Calculated properties

1. amorphous HfO2 with 6.7 OH per nm², reaction O-H* + Hf(NEtMe)4 → O-Hf(NEtMe)3* + HNEtMe (Hf(NEtMe)4 = tetrakis(ethylmethylamido)hafnium), 1.19 nm² cell, gas at 10 Pa: transition-state theory on rev-vdW-DF2//r²SCAN+rVV10 (remark: this method missed its lab check on sticking probabilities; an upper limit; one patch of a glass that a learned potential made) decadic logarithm of the reaction probability per incident molecule at 250 °C 0.0
2. bare (100) face of TiN, reaction Ru(EtCp)2 → C14H17Ru* + H* (by C-H scission, on the surface's metal atoms; Ru(EtCp)2 = bis(ethylcyclopentadienyl)ruthenium) at a full inhibitor layer of octylphosphonic acid (bound by OctPO3H2 → PC8H18O3* + ½ H2; 5.0 per nm²), less one molecule per cell,, supercell area 1.78 nm², p_gas = 10 Pa: transition-state theory on r²SCAN+rVV10 (remark: not checked against measurements; a lower path may exist; from a constrained structure, not a true saddle; with estimated vibrations) decadic logarithm of the reaction probability per incident molecule at 250 °C -33.6